Ba3Ru2O9 (space group R-3c) by r2SCAN → shear modulus 31 GPa, Young's modulus 82 GPa
SrBiMnFeO6 (space group R3, #146) by r2SCAN+U → shear modulus 83 GPa, Young's modulus 212 GPa